Simulation summary

tetragonal yttrium niobate (#88), Mn_Nb center, 1-in-10 replacement by DFT-HSE06 => lattice constant a 5.170 Å, lattice constant c 11.01 Å, mean distance from the doped site to its 4 nearest neighbours 1.693 Å, change in volume per atom -0.399 %
Al₇NiRu₆ (#148) by DFT-HSE06 => density of states within about 0.4 eV of the Fermi level 0.391 states/eV per atom
MgCdZnSe3 (Imm2) by PET-OMat-S (machine-learned potential) => shear modulus (Hill average) 18.93 GPa, Young's modulus (Hill average) 50.16 GPa, Poisson's ratio (Hill average) 0.325, longitudinal speed of sound in a polycrystal 4.005 km/s, transverse speed of sound in a polycrystal 2.041 km/s, elastic Debye temperature 227.7 K
CdInSn₂Sr₄ (#25) by DFT-PBEsol => density of states within about 0.4 eV of the Fermi level 0.658 states/eV per atom
MgCd4Se2Te3 (Cm) by TM (remark: doubtful: it includes the strain energy of another functional's geometry) => formation energy -0.51 eV per atom
KO₃RbSn₂ (#166) by MACE-MPA-0 (machine-learned potential) => volume 23.8 Å³ per atom
Al₃Ca₂Ir₂ (#12), Ca_Al× center (next to 2 Al and 4 Ir), pure-element reservoirs, 28-atom supercell by OFR2 (remark: doubtful: it includes the strain energy of another functional's geometry) => formation energy 2.10 eV
TiTe5 (Cmcm) by rVV10 => volume 32.9 Å³ per atom
AlAs₅Ga₄ (#8), (010) slab, 4.0 Å thin film by HSE06@PBE => electron affinity 3.39 eV
WMoPtAl9 (P312), neutral Al vacancy (site 2 of 4), 36-atom cell by DFT-HSE06 => density of states within about 0.4 eV of the Fermi level 0.335 states/eV per atom
C₂InPTa₄ (#187) by DFT (LDA) => density of states within about 0.4 eV of the Fermi level 0.373 states/eV per atom
N₅Nb₄ (#87) by DFT-PBEsol => formation energy -1.27 eV per atom
Al₂Au₄CaSc (#166), Sn_Al center, 1-in-8 replacement by PET-MAD-S 1.6 (machine-learned potential) => substitution energy 0.38 eV
CrFrSe₂ (#166), (11-20) slab, 3.9 Å thin film by HISS => net magnetic moment 0.75 μB per atom
SiTi₃ (#63), Al_Si center, 1-in-8 replacement by r2SCAN+SOC (remark: doubtful: it includes the strain energy of another functional's geometry) => substitution energy 0.80 eV
Al₅GaP₆Si₆ (#8) by DFT-PBEsol => bulk modulus 87 GPa
AuInPt₆ (#123), Ag_Pt center (next to 4 Au and 8 Pt), 1-in-24 replacement by WC => density of states within about 0.4 eV of the Fermi level 0.861 states/eV per atom
Pb₂S₃SeSn₂ (#166), (10-10) slab, 4.8 Å thin film by SOGGA (remark: doubtful: it includes the strain energy of another functional's geometry) => surface energy 0.31 J/m²
AgCoY₂ (#123), Ni_Co center, 1-in-8 replacement by BEEF-vdW (remark: doubtful: it includes the strain energy of another functional's geometry) => substitution energy -0.30 eV
Bi₂Te₃ (bismuth telluride) (#160), sheet, 1 monolayer by DFT (LDA) => mean electron effective mass 0.08 electron masses
LaNi2Ga (P63/mmc), (10-10) surface, 10.8 Å film by DFT-r2SCAN (remark: doubtful) => density of states within about 0.2 eV of the Fermi level 0.699 states/eV per atom
A15 Zr3Au (Pm-3n) by revTPSS (remark: doubtful: it includes the strain energy of another functional's geometry) => formation energy -0.36 eV per atom
Co₃Fe₂Ir₇ (#65) by DFT-r2SCAN => mean distance from Co to its 12 nearest neighbours 2.639 Å
Au₄CuMg₂Sn (#166), (10-10) slab, 5.3 Å thin film by r2SCAN+SOC (remark: doubtful: it includes the strain energy of another functional's geometry) => surface energy 0.76 J/m²
Co₂MnSi (#123), V_Co× center, calculated in a cell of 32 atoms by GAM => density of states within about 0.4 eV of the Fermi level 0.600 states/eV per atom, net spin moment of the cell 37.76 μB, largest spin moment on one atom 3.319 μB
Ir3Cu (C2/m), neutral C interstitial, 36-atom cell by DFT-PBEsol => density of states within about 0.4 eV of the Fermi level 0.856 states/eV per atom
Ir₃RhSr₂ (#166), V_Ir× center, calculated in a cell of 24 atoms by DFT-HSE06 => density of states within about 0.4 eV of the Fermi level 0.566 states/eV per atom
FeLa₂LiO₆ (#148), Fe_La× center, pure-element reservoirs, 40-atom supercell by DFT-HSE06 (remark: not the ground state; doubtful: it includes the strain energy of another functional's geometry) => formation energy 6.94 eV
Al₃As₄Ga₂Sb (#44), (010) slab, 8.2 Å thin film by HISS => calculated band gap 1.62 eV
GeO₆Ti₂ (#15) by DFT (LDA) (remark: doubtful) => hole mass (harmonic mean over directions) 4.546 m_e
ZrNb2C3 (Immm), (010) surface, 9.0 Å film by DFT-r2SCAN => density of states within about 0.2 eV of the Fermi level 0.229 states/eV per atom
SnGeIn4Te8 (C2/m), sheet, 2 layers by r2SCAN+rVV10 => mean distance to the nearest neighbour 2.842 Å, height between the outermost atoms 24.47 Å, mean spacing of the layers 13.85 Å